First-principles data

ordered BaTe0.2S0.8 (C2/m, monoclinic), electron carriers / r2SCAN + spin-orbit coupling / highest power factor over relaxation time (300 K) 11 ×10¹⁰ W/(m K² s) / highest power factor over relaxation time (600 K) 29 ×10¹⁰ W/(m K² s) / highest power factor over relaxation time (900 K) 48 ×10¹⁰ W/(m K² s)